saddle point for the gas-phase CoH(PF3)4 + H → Co(PF3)4 + H2 abstraction reaction, reaction path with spin multiplicity 2 by ωB97X-D3(BJ) → length of the breaking Co–H bond 1.49 Å, Mayer bond order of the breaking Co–H bond 0.65, forming H-H bond distance 1.45 Å, Mayer bond order for the newly forming hydrogen–hydrogen bond 0.19